1. In₃Ga₄P₆As (Cm, #8), -0.75% isotropic strain within the (100) plane: DFT (PBEsol) electron band mass 0.07 m_e
2. Sn4S4Se3Te (P3m1): r²SCAN+rVV10 (remark: doubtful: it includes the strain energy of another functional's geometry) heat of formation -0.45 eV per atom
3. Ag₇Cu (Pmmm, #47): DFT (LDA) (remark: doubtful: it includes the strain energy of another functional's geometry) ΔE (vs. P4/mmm phase) 15.69 meV atom⁻¹
4. C₅H₅FBrN (P2₁/m, #11), at a pressure of 1.5 GPa: HSE06+D3 calculated direct band gap 3.562 eV, directionally averaged hole effective mass (harmonic mean) 1.914 m_e
5. CaTiAs₂O₈ (C2/m, #12): hybrid DFT (HSE06) strong-absorption onset (α = 10 μm⁻¹) 5.093 eV, reflectance R at λ = 589 nm 8.690 %, real part of the complex refractive index at 589 nm 1.836, optical extinction coefficient at a wavelength of 589 nm 0.000, real part of the complex refractive index at 193 nm 1.954, optical extinction coefficient at a wavelength of 193 nm 0.551
6. SiC (P3m1), -2% biaxial strain in the (11-20) plane: hybrid DFT (HSE06) calculated band gap 2.37 eV [experimental value: unstrained SiC (6H, P63mc): band gap 3.02 eV (0 K, indirect)]
7. La₄GeAsTe₂ (P2/m, #10), +1% isotropic strain within the (010) plane: rMS-RPBEl average DOS within approximately ±0.2 eV of the Fermi level 0.338 states/eV per atom
8. Sc5Rh4Cu (P4/mmm), +1.5% shear strain between [100] and [001]: DFT (r2SCAN) mean nearest-neighbour distance 2.774 Å, shortest Sc nearest-neighbour distance 2.770 Å, maximum distance from Sc to its first-shell neighbors 2.823 Å